First-principles data

compound & system & theory & remark & result \\
\hline
the reaction Ru(PhEt)(chd)* → Ru(cyclo[CH2CHCHCHCHCH])(PhEt)* + H* on Ru(0001) precovered with 0.6 PhEt per nm² & 1.59 nm² cell, PhEt: ethylbenzene, chd: 1,3-cyclohexadiene & r2SCAN+rVV10//rev-vdW-DF2 & the same calculation in rev-vdW-DF2 missed its lab check on clean surfaces' barriers & barrier height from the adsorbed reactant to the transition state 1.18 eV; transition-state energy relative to that on the clean surface, both referenced to the gas phase 0.15 eV \\
the reaction CH3C(CH2)(CH3)N* → CH3C(CH2)CH3* + N* on Mo(111) & - & r2SCAN+rVV10//rev-vdW-DF2 & the same calculation in rev-vdW-DF2 missed its lab check & barrier height from the adsorbed reactant to the transition state 0.48 eV \\
the reaction NCCN* → CCN* + N* on Rh(111) & - & r2SCAN+rVV10//rev-vdW-DF2 & the same calculation in rev-vdW-DF2 missed its lab check; the slab's lower magnetic state isn't used & barrier height from the adsorbed reactant to the transition state 0.76 eV \\